Formula	Space group	Case	Method	Remark	Result
first transition state in the aqueous oxidation of the Si-Ge bond of Si(GeH3)3-GeH3 (a cluster model of SiGe) by HO2⁻	-	3 further explicit waters, etchant at 1 mol/L, multistep oxidation; at this point: Si-O forms	ωB97M-V/SMD//B3LYP-D4	-	Si-Ge Wiberg bond order (bond to the leaving group) 0.97; IAO-derived charge of the silicon center 0.16 e; IAO partial charge of the leaving germanium atom 0.25 e; forming-bond Si–O Wiberg index 0.16
interstitial nitrogen impurity at the (110) twin plane of NiSi (MnP prototype)	-	1.47 solutes per nm² of boundary	RPBE	not checked against measurements	energy of segregation from the same kind of site in bulk NiSi to the most stable site (negative if bound) -0.56 eV
reaction Ru(PhEt)(chd)* + O* → Ru(cyclo[C(CHCH3)CHCHCHCHCH])(chd)* + OH* on Ru(0001) precovered with 5.0 O per nm²	-	1.59 nm² cell, PhEt: ethylbenzene, chd: 1,3-cyclohexadiene	harmonic transition-state theory on RPBE//rev-vdW-DF2	may be too fast, as any rise to the separated fragments isn't counted	log10(k_f/s⁻¹) at 200 °C, per site at unit coverages -0.4; log10(k_f/s⁻¹) at 300 °C, per site at unit coverages 2.1; log10(k_f/s⁻¹) at 400 °C, per site at unit coverages 3.9
TaAl3 (tantalum trialuminide)	I4/mmm, no. 139	D022 structure, in tension along [110], other stresses relaxed	DFT (r2SCAN)	-	true stress in tension at 15% strain 24.8 GPa; true stress in tension at 17.5% strain 25.6 GPa; true stress in tension at 20% strain 25.4 GPa; true stress in tension at 22.5% strain 24.1 GPa
amorphous-phase In2O3	-	O atom (bonded to 4 In; 3.85 Å from the defect) at interstitial H (charge -1; as a hydroxyl; nearest metals In at 2.5 Å, In at 2.5 Å, In at 2.6 Å, In at 2.8 Å and In at 2.8 Å)	HSE06 on r2SCAN geometries	such values missed their lab check; a learned potential made the glass; it may ionize in a larger cell; metals trap two of the electrons, and in HSE06 such forms are almost never as stable as charge +1; includes a lasting rearrangement of the glass	C_Q (e²qQ/h) of ¹⁷O 2.74 MHz
clean RuAl(110)	-	F atom (bonded to C, and to Ru of the surface) of intact adsorbed CF3, adsorbed at an areal density of 1.00/nm²	RPBE ΔSCF on r2SCAN+rVV10 geometries	its lab check passed, but had no case like this; at best metastable, as a reacted form is lower	E_B(F 1s) (E_F = 0, calibrated to one experimental line) 685.41 eV
aqueous cleavage of the Si-O bond of Si(CH3)3-OSi(OH)3 (a cluster model of a silylated oxide or low-k film) by water (helped by NH3)	-	3 additional explicit water molecules, 1 M etchant, associative pathway, not the lowest path found	PBE0-D3(BJ)/SMD//B3LYP-D4	this method missed its lab check	Gibbs free energy barrier at 25 °C (largest rise from the reactants or any preceding minimum) 100.3 kJ/mol
F segregated at the Σ3 (111)[1-10] symmetric tilt grain boundary in fcc Ir	-	one solute per 0.77 nm² of boundary area	RPBE	the same calculation in r2SCAN missed its lab check	impurity segregation energy from substitutional solution in bulk iridium, energetically most favourable site (negative if bound) -0.27 eV
W	Im-3m	randomly placed Al atoms on W sites, 6.0 per 100 lattice sites	r2SCAN on PBEsol geometries	-	DOS at E_F 0.39 states/(eV atom)
a-InGaZnO (In:Ga:Zn = 2:2:1)	-	Ga atom (bonded to 4 O; 3.74 Å from the defect) at interstitial H (charge -1; as H on metal; nearest metals Zn at 1.6 Å, In at 2.3 Å, In at 2.6 Å, Ga at 3.4 Å and In at 3.6 Å)	HSE06 on r2SCAN geometries	such values missed their lab check; a learned potential made the glass; usually not the lowest form at this charge	gallium-71 quadrupolar coupling C_Q 20.9 MHz
amorphous InGaZnO4 with 6.9 OH/nm²	-	reaction O-H* + Hf(NMe2)4 → O-Hf(NMe2)3* + HNMe2 (Hf(NMe2)4 = tetrakis(dimethylamido)hafnium) at a full inhibitor layer of butanethiol (bound by BuSH + OH* → C4H9S* + H2O; 5.2 per nm²), less one molecule per cell,, cell footprint 1.16 nm²	r2SCAN+rVV10	not checked against measurements; a surface atom is drawn up, over an unknown barrier; one patch of a glass that a learned potential made; the slab has a lower form	E(adsorbed products) − E(separated reactants) 0.08 eV; net reaction energy with reactants and products at infinite separation -0.07 eV
aqueous conversion of [Ce(C2H4O2)(OH)(H2O)7]³⁺ (capped square antiprismatic, singlet, ligand bound by 1 carboxyl O, protonated at carboxyl O) to [Ce(C2H3O2)(H2O)8]³⁺ (capped square antiprismatic, singlet, ligand bound by 1 carboxyl O)	-	balanced by liquid water; ligand, in any protonation state: acetate	LC-ωPBE-D3(BJ)/SMD//B3LYP-D4 with no outer waters	not checked against measurements	standard free energy change ΔG° at 25 °C 4.9 kJ/mol
dimerized Ge(100)-(2×1) surface saturated with one H atom per dimer atom	-	GeCl4 adsorbed, cell footprint 1.28 nm²	ωB97M-V//r2SCAN+rVV10	not checked against measurements	molecular E_ads, negative for exothermic adsorption -0.48 eV
Pd2Si (palladium silicide)	P-62m, no. 189	random distribution of silicon vacancies, 10% of Si sites, equivalent to 3.2 per 100 total lattice sites	LDA on PBEsol geometries	many defects may have changed form on relaxing	DOS at E_F 0.31 states/(eV atom)
H/Si(001)-(2×1), H-covered everywhere but the reaction site	-	reaction SiHCl(g) → SiHCl* (addition to dangling bonds; the Si atom bridges the two sites) at the two atoms of one dimer (bare Ge and bare Ge), cell cross-section 2.36 nm² parallel to the surface	transition-state theory on r2SCAN+rVV10	this method missed its lab check on barriers; a barrierless path may exist	base-10 logarithm of the rate constant (s⁻¹) at 400 °C, with the adsorbed state as the initial state 11.4; base-10 logarithm of the rate constant (s⁻¹) at 600 °C, with the adsorbed state as the initial state 11.7; base-10 logarithm of the rate constant (s⁻¹) at 800 °C, with the adsorbed state as the initial state 11.9; base-10 logarithm of the rate constant (s⁻¹) at 1000 °C, with the adsorbed state as the initial state 12.0
Mo(CO)3 adsorbate on Mo5Si3(110), Si-terminated	-	-	RPBE//rev-vdW-DF2	the same calculation in rev-vdW-DF2 missed its lab check	E_f (vs. Mo(s), CH4(g), H2O(g), H2(g)) 5.30 eV